{"formula": "ordered inverse spinel MgGa2O4 (110) surface", "sg": "P4122, no. 91", "case": "a half-occupied layer of Ga termination above MgGaO4 and Ga", "xc": "r²SCAN", "Ga surface-atom displacement along the outward normal, referenced to the slab center [angstrom]": -0.86}
{"formula": "Pa3Rh3Sb4", "sg": "I-43d", "case": "O on Sb's site", "xc": "HSE06", "charge-state transition level (2-/-) referenced to the VBM [eV]": 0.43, "charge-state transition level (2-/-) under the CBM [eV]": 0.48, "charge-state transition level (3-/2-) referenced to the VBM [eV]": 0.73, "charge-state transition level (3-/2-) under the CBM [eV]": 0.18}
{"formula": "C3H9Cl3MnN2O2", "sg": "Pca21", "case": "(100) surface, ending in H over H, from the bulk band edges", "xc": "HSE06", "electron affinity (EA) [eV]": 1.1}
{"formula": "WPt2", "sg": "Immm", "case": "neutral W vacancy, W-rich", "xc": "r²SCAN", "defect formation energy [eV]": 2.1}
{"formula": "CaTa2O(P4O13)(P2O7)", "sg": "C2/m, no. 12", "case": "Ti_Ta, Wyckoff site 4g, x = 0, y = 0.24, z = 0, growth conditions minimizing the defect's E_form", "xc": "r²SCAN with HSE06 band edges", "remark": "further charges may be stable", "formation energy with the Fermi level at midgap [eV]": 1.35}
{"formula": "BaCo(SeO3)2 (101) surface", "sg": "Pnma, no. 62", "case": "Co termination above O, 2 O and Se", "xc": "r²SCAN+U", "occupied surface-state energy referenced to the valence band top [eV]": 0.18, "depth of empty surface states below the conduction band minimum [eV]": 0.18, "directionally averaged tensile surface stress [N/m]": 0.4}
{"formula": "LaMgB3O7", "sg": "Cmme", "case": "(010) surface, ending in half a plane of LaO over BO, from the bulk band edges", "xc": "r²SCAN", "valence band maximum below the vacuum level [eV]": 5.2}
{"formula": "Cu2AlSe2S (010) surface", "sg": "Cc, no. 9", "case": "CuSe termination above CuSe", "xc": "r²SCAN", "E_vac − E_F [eV]": 5.7}
{"formula": "CsScCl3 (10-10) surface", "sg": "P63/mmc, no. 194", "case": "CsCl termination above 2 Cl", "xc": "r²SCAN+rVV10", "surface energy γ [J m⁻²]": 0.2}
{"formula": "SiC", "sg": "F-43m", "case": "Be migration by the interstitial mechanism, 3C, charge +2", "xc": "r²SCAN", "3D migration barrier [eV]": 2.61}
{"formula": "In2S3", "sg": "I41/amd", "case": "F on S's site, site 16h at 0 0.01 0.08", "xc": "r²SCAN with HSE06 band edges", "remark": "further charges may be stable", "charge-state transition level (0/+) referenced to the VBM [eV]": 1.85, "donor ionization energy (0/+) [eV]": 0.02}
{"formula": "Ag2PdF6 (001) surface", "sg": "P42/mnm, no. 136", "case": "Ag termination above 2 F", "xc": "r²SCAN", "Ag surface-atom displacement along the outward normal, referenced to the slab center [angstrom]": -0.12}
{"formula": "CaV0.25Mo0.75O3", "sg": "Pnma, no. 62", "case": "random alloy", "xc": "r²SCAN+U", "alloy mixing energy E_mix [meV per atom]": 8.4, "symmetric Margules parameter W [eV per shared site]": 0.225, "ρ_calc [g/cm^3]": 4.89, "unit-cell volume increase over the Vegard value [%]": 0.4}
{"formula": "ordered Bi2Se1.5S1.5", "sg": "Pmc21, no. 26", "case": "V_S, site 2b, x/a = 0.5, y/b = 0.45, z/c = 0.27", "xc": "DD-RSH-CAM", "remark": "further charges may be stable", "charge-state transition level (0/2+) referenced to the VBM [eV]": 1.36, "charge-state transition level (0/2+) under the CBM [eV]": 0.25}
{"formula": "ScFe4Al (111) surface", "sg": "F-43m, no. 216", "case": "a half-occupied layer of Fe termination above Sc", "xc": "r²SCAN", "E_vac − E_F [eV]": 3.1}
{"formula": "diamond-cubic Ge", "sg": "Fd-3m", "case": "C on Ge's site next to interstitial O", "xc": "HSE06", "binding energy of the complex for (C_Ge-O_i)^{0} formed from C_Ge^{0} + O_i^{0} (positive means attraction) [eV]": 0.51}